crystal; symmetry; theory; remark; electron effective mass m* [m₀]
AgBaBiSr; F4̄3m; DFT-r2SCAN; doubtful: the gap is so narrow that the bands may be inverted; 0.14